Simulation summary

| compound | method | density of states within about 0.4 eV of the Fermi level [states/eV per atom] |
|---|---|---|
| L12 TaCo$_{3}$ | HLE17 | 0.987 |